r²SCAN predicts that LaNbO3(TeO3) in P-1 has a mh at 9° to the (001) plane normal of 2.0 m₀, a hole effective mass at 31° from the a axis of 27 m₀ and a hole effective mass at 31° from the b axis of 38 m₀.
r²SCAN predicts that Ir1 V1 Zr1 in Imma has a C44 of 99.1 GPa, a C55 of 75.8 GPa and a C66 of 73.6 GPa.
r2SCAN+rVV10 shifted to the HSE06 gap predicts that CH4LiN3 in P21/c has a long-wavelength index of refraction of 1.70, an ε_inf of 2.88, a refractive index n (λ = 589 nm) of 1.72, a long-wavelength birefringence of 0.109, an optical birefringence at 589 nm of 0.120 and an Abbe coefficient of 42.
r2SCAN shifted to the HSE06 gap with spin–orbit coupling gives At1 Sb1 Te1 in P3m1 a n(E ⊥ c) at 589 nm of 4.04 and a nc(589 nm) of 4.80.
r²SCAN predicts that Al3 C3 Hf2 Nb4 in C2/c has a DOS at EF of 0.31 per eV per atom.
r²SCAN gives Ca2 Ga1 Si3 in Imm2 an average volume per atom of 20.7 A^3/atom.
r2SCAN shifted to the HSE06 gap predicts that O4 Sb1 Sn1 in Cmmm has a long-wavelength index of refraction of 2.38, an ε_inf of 5.66, a refractive index n (λ = 589 nm) of 3.51, a long-wavelength birefringence of 0.299, an optical birefringence at 589 nm of 1.627 and a direct absorption edge (α = 1 μm⁻¹) of 2.10 eV.
r²SCAN predicts that Mg3NiIr2In3 in P-62m has a mean Bader basin volume V_Bader of Mg of 5.8 Å^3, a mean Bader basin volume V_Bader of Ni of 17.3 Å^3, a mean Bader basin volume V_Bader of Ir of 29.4 Å^3 and a mean Bader basin volume V_Bader of In of 20.9 Å^3.
r2SCAN+rVV10 shifted to the HSE06 gap predicts that LiTlCa2Cl6 in R3 has a n(E ⊥ c) at 589 nm of 1.80 and a nc(589 nm) of 1.78.
r²SCAN predicts that Ag6 Au5 Cu1 in Immm has a mean Bader basin volume V_Bader of Cu of 12.7 Å^3, a mean Bader basin volume V_Bader of Ag of 15.8 Å^3 and a mean Bader basin volume V_Bader of Au of 19.1 Å^3.
r²SCAN predicts that the 193Ir Mössbauer spectrum of La2GdMg3Ir2Pd in Amm2 has a δ(Ir) relative to metallic Ir of 2.31 mm/s.
r2SCAN+rVV10 gives Ba2 Be1 S5 U1 in Cmc21 a minimum Be–S interatomic distance of 2.02 angstrom, a minimum U–S interatomic distance of 2.62 angstrom and a minimum Ba–S interatomic distance of 3.06 angstrom.